[HSE06] Sr2CaSe3 (Cmcm): average distance d_avg from Sr to the 6 nearest atoms = 3.117 Å